Calculated properties

Na substituting for Zr in YZr2Zn9 (C2/m) (1 in 6) was studied in PET-OMat-S (machine-learned potential), where its substitution energy equals 1.3 eV. The (100) surface of Co2AgCu (I4/mmm) (3.6 Å film) was studied in MACE-MPA-0 (machine-learned potential), where its E_surf equals 1.2 J/m². Within SCAN+rVV10, cubic Sc4Ge3 (I-43d) is found to have a near-Fermi-level density of states (DOS, window half-width ≈ 0.4 eV) of 0.480 states/eV per atom. Within HSE06, a neutral Se-on-S antisite defect (Se_S) in triclinic ZnIn2SSe3 (P1) (supercell size: 35 atoms) is found to have a mean outward relaxation of the nearest neighbours around the defect of 0.053 Å and a maximum host-atom displacement of 0.074 Å. A neutral O vacancy in Sr2OsO6 (P-3) (27-atom cell) was studied in PBEsol (remark: doubtful: the moment doesn't fit the electron count, so bands are partly filled on this k-mesh), where its net magnetic moment of the simulation cell (spin only) equals 1.664 μ_B and its maximum site-projected spin moment equals 0.434 μ_B. A Ga-on-In substitution (Ga_In) (site 1 of 4) in a sheet of ordered InSe0.75S0.25 (with 6.25% gallium) was studied in PBEsol (remark: doubtful), where its electron affinity χ equals 4.4 eV. Within HSE06, Pb4ZnCdSn2Te8 (I4/mmm) is found to have a theoretical electronic band gap of 0.0 eV. Within HSE06, the tetragonal Fe4RhPd4 (100) surface (I4/mmm) (t_film = 7.9 Å) (remark: doubtful: it includes the strain energy of another functional's geometry) is found to have an E_surf of 1.9 J/m². the cubic CsKSiH6 (110) surface (F-43m) (t_film = 8.6 Å) was studied in PBEsol+D3(BJ), where its VBM depth below vacuum equals 4.1 eV. Cs3K3H4F2 (C2) was studied in PET-MAD-S 1.6 (machine-learned potential), where its maximum zone-centre phonon frequency ω_max of the modelled cell equals 750.8 cm⁻¹. A neutral Mg monovacancy (V_Mg) in trigonal MgPb2SSe2 (P3m1) (supercell size: 24 atoms, reference: pure elements) was studied in HSE06 (remark: doubtful: it includes the strain energy of another functional's geometry), where its defect formation enthalpy ΔHf equals 3.8 eV. Within r2SCAN, the orthorhombic Cs2PdAuO4 (010) surface (Amm2) (t_film = 7.8 Å) is found to have a near-Fermi-level density of states (DOS, window half-width ≈ 0.2 eV) of 0.729 states/eV per atom.